First-principles data

Compound & System & Theory & Remark & Ta 4f7/2 binding energy shift relative to the substrate peak [eV] & Initial-state contribution to the substrate-referenced tantalum 4f7/2 binding-energy shift [eV] & Final-state contribution to the Ta 4f7/2 core-level shift relative to the substrate peak [eV] \\
\hline
TaN(100) (cubic, clean, distorted) & surface Ta atom (bonded to 5 N, and to O of the adsorbate; 0.5 Å below the adsorbate-free surface's top heavy atom; one of 4 alike) beside intact adsorbed Ti(OiPr)4, coverage = 0.65/nm2 & r2SCAN ΔSCF on r2SCAN+rVV10 geometries & its lab check passed, but had no case like this; the thin slab distorts; the surface is metastable, as it has a lower form; the slab is probably too thin, so it may be 0.4 eV off & -0.07 & -0.22 & 0.15 \\